Compound  System  Method  Remark  Result
gas-phase reaction InEt2(hmds) → InEt(hmds) + Et  hmds: bis(trimethylsilyl)amido  ωB97M(2)//PBE0-D3(BJ)  not checked against measurements  bond dissociation energy at 298 K (as an enthalpy) 245.9 kJ/mol
the gas-phase reaction AlH2(hmds) → AlH2 + hmds  hmds: bis(trimethylsilyl)amido  CCSD(T)//PBE0-D3(BJ)  not checked against measurements  bond dissociation energy at 298 K (as an enthalpy) 471.7 kJ/mol
gas-phase reaction ReBr(CO)5 → ReBr(CO)4 + CO  -  ωB97M-V//PBE0-D3(BJ)  not checked against measurements  bond dissociation energy at 298 K (as an enthalpy) 126.4 kJ/mol; reaction Gibbs energy, Δ<sub>r</sub>G, at T = 298 K and p = 1 bar 79 kJ/mol; reaction Gibbs energy, Δ<sub>r</sub>G, at T = 500 K and p = 1 bar 45 kJ/mol; reaction Gibbs energy, Δ<sub>r</sub>G, at T = 700 K and p = 1 bar 12 kJ/mol
gas-phase reaction GeCpMe3 → GeMe3 + Cp  -  CCSD(T)//PBE0-D3(BJ)  not checked against measurements  bond dissociation energy at 298 K (as an enthalpy) 281.4 kJ/mol
gas-phase reaction ZnMe(OMe) → ZnMe + OMe  -  r2SCAN-D4//PBE0-D3(BJ)  not checked against measurements  bond dissociation energy at 298 K (as an enthalpy) 340.4 kJ/mol
gas-phase reaction Re(CF3)(CO)5 → Re(CO)5 + CF3  -  ωB97M(2)//PBE0-D3(BJ)  -  bond dissociation energy at 298 K (as an enthalpy) 300.3 kJ/mol
the gas-phase reaction YCl3(AsH3) → YCl3 + AsH3  -  CCSD(T)//PBE0-D3(BJ)  not checked against measurements  bond dissociation energy at 298 K (as an enthalpy) 72.5 kJ/mol
gas-phase reaction ZnCpCl → ZnCl + Cp  -  r2SCAN-D4//PBE0-D3(BJ)  not checked against measurements  bond dissociation energy at 298 K (as an enthalpy) 266.8 kJ/mol
the gas-phase reaction GaCl3(NCMe) → GaCl3 + MeCN  NCMe: acetonitrile  ωB97M-V//PBE0-D3(BJ)  this method missed its lab check  bond dissociation energy at 298 K (as an enthalpy) 84.5 kJ/mol; reaction Gibbs energy, Δ<sub>r</sub>G, at T = 298 K and p = 1 bar 44 kJ/mol; reaction Gibbs energy, Δ<sub>r</sub>G, at T = 500 K and p = 1 bar 14 kJ/mol; reaction Gibbs energy, Δ<sub>r</sub>G, at T = 700 K and p = 1 bar -16 kJ/mol
gas-phase reaction GeMe3(NEt2) → GeMe3 + NEt2  -  CCSD(T)//PBE0-D3(BJ)  not checked against measurements  bond dissociation energy at 298 K (as an enthalpy) 319.8 kJ/mol
gas-phase reaction WO2H2 → WO2H + H  -  ωB97M-V//PBE0-D3(BJ)  not checked against measurements  bond dissociation energy at 298 K (as an enthalpy) 336.6 kJ/mol; reaction Gibbs energy, Δ<sub>r</sub>G, at T = 298 K and p = 1 bar 300 kJ/mol; reaction Gibbs energy, Δ<sub>r</sub>G, at T = 500 K and p = 1 bar 274 kJ/mol; reaction Gibbs energy, Δ<sub>r</sub>G, at T = 700 K and p = 1 bar 248 kJ/mol
gas-phase reaction Ge(NMe2)2 → Ge(NMe2) + NMe2  -  ωB97M-V//PBE0-D3(BJ)  not checked against measurements  bond dissociation energy at 298 K (as an enthalpy) 282.4 kJ/mol; reaction Gibbs energy, Δ<sub>r</sub>G, at T = 298 K and p = 1 bar 227 kJ/mol; reaction Gibbs energy, Δ<sub>r</sub>G, at T = 500 K and p = 1 bar 188 kJ/mol; reaction Gibbs energy, Δ<sub>r</sub>G, at T = 700 K and p = 1 bar 151 kJ/mol
gas-phase reaction Hf(OMe)4(thf) → Hf(OMe)4 + THF  thf: tetrahydrofuran  ωB97M-V//PBE0-D3(BJ)  not checked against measurements  bond dissociation energy at 298 K (as an enthalpy) 56.7 kJ/mol; reaction Gibbs energy, Δ<sub>r</sub>G, at T = 298 K and p = 1 bar 7 kJ/mol; reaction Gibbs energy, Δ<sub>r</sub>G, at T = 500 K and p = 1 bar -27 kJ/mol; reaction Gibbs energy, Δ<sub>r</sub>G, at T = 700 K and p = 1 bar -60 kJ/mol
gas-phase reaction Ga(NMe2)(OH)2 → Ga(OH)2 + NMe2  -  ωB97M-V//PBE0-D3(BJ)  not checked against measurements  bond dissociation energy at 298 K (as an enthalpy) 300.4 kJ/mol; reaction Gibbs energy, Δ<sub>r</sub>G, at T = 298 K and p = 1 bar 248 kJ/mol; reaction Gibbs energy, Δ<sub>r</sub>G, at T = 500 K and p = 1 bar 211 kJ/mol; reaction Gibbs energy, Δ<sub>r</sub>G, at T = 700 K and p = 1 bar 176 kJ/mol
gas-phase reaction TaFCl4 → TaCl4 + F  -  ωB97M-V//PBE0-D3(BJ)  -  bond dissociation energy at 298 K (as an enthalpy) 507.7 kJ/mol; reaction Gibbs energy, Δ<sub>r</sub>G, at T = 298 K and p = 1 bar 464 kJ/mol; reaction Gibbs energy, Δ<sub>r</sub>G, at T = 500 K and p = 1 bar 435 kJ/mol; reaction Gibbs energy, Δ<sub>r</sub>G, at T = 700 K and p = 1 bar 406 kJ/mol
gas-phase reaction Nb(O)Me3 → Nb(O)Me2 + Me  -  r2SCAN-D4//PBE0-D3(BJ)  not checked against measurements; a structure keeps a stray imaginary mode  bond dissociation energy at 298 K (as an enthalpy) 288.4 kJ/mol
gas-phase reaction Mo(acac)3 → Mo(acac)2 + acac  acac: acetylacetonato  r2SCAN-D4//PBE0-D3(BJ)  not checked against measurements  bond dissociation energy at 298 K (as an enthalpy) 404.0 kJ/mol
the gas-phase reaction Mg(OMe)2 → Mg(OMe) + OMe  -  ωB97M-V//PBE0-D3(BJ) in PySCF  not checked against measurements  bond dissociation energy at 298 K (as an enthalpy) 390.9 kJ/mol
gas-phase reaction TaH3 → TaH2 + H  -  ωB97M-V//PBE0-D3(BJ)  not checked against measurements; spin-orbit coupling is treated only roughly  bond dissociation energy at 298 K (as an enthalpy) 313.1 kJ/mol; reaction Gibbs energy, Δ<sub>r</sub>G, at T = 298 K and p = 1 bar 281 kJ/mol; reaction Gibbs energy, Δ<sub>r</sub>G, at T = 500 K and p = 1 bar 258 kJ/mol; reaction Gibbs energy, Δ<sub>r</sub>G, at T = 700 K and p = 1 bar 235 kJ/mol
gas-phase reaction TaO(NEtMe)3 → TaO(NEtMe)2 + NEtMe  -  CCSD(T)//PBE0-D3(BJ)  not checked against measurements  bond dissociation energy at 298 K (as an enthalpy) 385.4 kJ/mol
gas-phase reaction GaCl(OiPr)2 → Ga(OiPr)2 + Cl  -  PBE0-D3(BJ)  not checked against measurements  bond dissociation energy at 298 K (as an enthalpy) 414.7 kJ/mol; ΔS(298 K, 1 bar) for the reaction 129 J/(mol K)
gas-phase reaction CI3 → CI2 + I  -  ωB97M-V//PBE0-D3(BJ)  -  bond dissociation energy at 298 K (as an enthalpy) 182.3 kJ/mol; reaction Gibbs energy, Δ<sub>r</sub>G, at T = 298 K and p = 1 bar 144 kJ/mol; reaction Gibbs energy, Δ<sub>r</sub>G, at T = 500 K and p = 1 bar 118 kJ/mol; reaction Gibbs energy, Δ<sub>r</sub>G, at T = 700 K and p = 1 bar 91 kJ/mol
gas-phase reaction Si(OMe)3(dmp) → Si(OMe)3 + dmp  dmp: 3-dimethylaminopropyl  r2SCAN-D4//PBE0-D3(BJ)  not checked against measurements  bond dissociation energy at 298 K (as an enthalpy) 358.3 kJ/mol
gas-phase reaction PH2Me → PH2 + Me  -  ωB97M-V//PBE0-D3(BJ)  -  bond dissociation energy at 298 K (as an enthalpy) 304.6 kJ/mol; reaction Gibbs energy, Δ<sub>r</sub>G, at T = 298 K and p = 1 bar 260 kJ/mol; reaction Gibbs energy, Δ<sub>r</sub>G, at T = 500 K and p = 1 bar 229 kJ/mol; reaction Gibbs energy, Δ<sub>r</sub>G, at T = 700 K and p = 1 bar 198 kJ/mol
gas-phase reaction SiF3I → SiF2I + F  -  ωB97M(2)//PBE0-D3(BJ)  -  bond dissociation energy at 298 K (as an enthalpy) 651.5 kJ/mol
gas-phase reaction WI5 → WI4 + I  -  ωB97M(2)//PBE0-D3(BJ)  -  bond dissociation energy at 298 K (as an enthalpy) 130.1 kJ/mol
the gas-phase reaction Li(MeCp) → Li + MeCp  -  r2SCAN-D4//PBE0-D3(BJ)  not checked against measurements  bond dissociation energy at 298 K (as an enthalpy) 323.6 kJ/mol
gas-phase reaction CBr3 → CBr2 + Br  -  r2SCAN-D4//PBE0-D3(BJ)  the program warned about an electronic state  bond dissociation energy at 298 K (as an enthalpy) 239.0 kJ/mol
gas-phase reaction BMe2(OEt) → BMe2 + OEt  -  CCSD(T)//PBE0-D3(BJ)  not checked against measurements  bond dissociation energy at 298 K (as an enthalpy) 575.8 kJ/mol
gas-phase reaction Ru(PF3)3 → Ru(PF3)2 + PF3  -  r2SCAN-D4//PBE0-D3(BJ)  this method missed its lab check; a ground state's spin is unsure  bond dissociation energy at 298 K (as an enthalpy) 175.2 kJ/mol
gas-phase reaction AlBr3(PH3) → AlBr3 + PH3  -  PBE0-D3(BJ)  this method missed its lab check  bond dissociation energy at 298 K (as an enthalpy) 84.6 kJ/mol; ΔS(298 K, 1 bar) for the reaction 140 J/(mol K)
gas-phase reaction ScCp2(NEtMe) → ScCp2 + NEtMe  -  r2SCAN-D4//PBE0-D3(BJ)  not checked against measurements  bond dissociation energy at 298 K (as an enthalpy) 295.9 kJ/mol